Computed values

| crystal | symmetry | case | method | remark | result |
|---|---|---|---|---|---|
| intermediate of the gas-phase ligand exchange Ru(Me-amd)2(CO)2 + Si2H6 → RuH(Me-amd)(CO)2 + CH3NC(CH3)N(CH3)SiH2SiH3 | - | singlet, with both the old and the new bonds; Me-amd: N,N'-dimethylacetamidinate | r2SCAN-D4//ωB97X-D3(BJ) | not checked against measurements | relative enthalpy ΔH at 298 K (isolated reactants taken as zero) 0.3 kJ mol⁻¹ |
| Si4O5N2 on Si(001) | - | O vacancy (charge 0; 2.7 Å into the amorphous Si4O5N2 from the interface; nearest its centre are Si at 1.3 Å, Si at 1.4 Å and O at 2.4 Å) in a stack | PBEsol on HSE06 geometries | atoms' shifts narrowly missed their lab check; one small model of the interface | N 1s ΔBE due to the defect (initial state, single atom, r = 2.7 Å from the defect centre) 0.10 eV; O 1s ΔBE due to the defect (initial state, single atom, r = 3.2 Å from the defect centre) 0.04 eV; initial-state contribution to the defect-induced Si 2p binding-energy shift ΔEB, averaged over 2 atoms at a distance of 3.6 Å from the defect center 0.01 eV; defect-induced ΔEB(O 1s) (initial state, averaged over 2 atoms 3.7 Å from the defect center, lower of 2 distinct values there) -0.05 eV; defect-induced ΔEB(O 1s) (initial state, one atom 3.7 Å from the defect center, higher of 2 distinct values there) -0.01 eV; Si 2p ΔBE due to the defect (initial state, single atom, r = 3.7 Å from the defect centre) 0.10 eV |
| monoclinic As2Se3 | P2_1/c, #14 | Si_Se, 4e Wyckoff site, 2 As neighbours, mean distance 2.43 Å | r2SCAN+rVV10 with HSE06 band edges | a charge may not be stable; such peaks were too low in GaN | peak photon energy emitted if hole capture by the -1 charge state is radiative 0.52 eV |
| interstitial H near the interface of amorphous HfO2 on amorphous InGaZnO4 | - | 1.7 Å into the amorphous HfO2 from interface 1, bonded to 1 O at charge +1, bonded to 1 O at charge -1 | r²SCAN | one site in one model; shallow levels aren't counted | stable charge q between the valence and conduction band edges of a-InGaZnO4 1 e |